DFT results

When a sheet of SnCuO2 (+1.2% uniaxial strain in its plane, at right angles to a shortest lattice vector) is calculated with MACE-MPA-0 (machine-learned potential), the E_strained − E_unstrained is 0.571 meV/atom and the uniaxial stress (tension positive) is 0.406 N/m.

We ran GGA-PBEsol on LiMg6MnO8 (P4/mmm) (-2% (100) biaxial strain) and found that its calculated band-gap energy is 0.00 eV.

When GeCO4 (C2) is calculated with GGA-PBE, the shortest Ge–neighbor distance in the first coordination shell is 1.753 angstrom and the longest Ge bond length in the first coordination shell is 1.809 angstrom.

We ran GGA-PBE on CdZn3O4 (Amm2) (on the lattice of MgZn3O4) and found that its hole effective mass mh* harmonically averaged over directions is 0.268 m_e.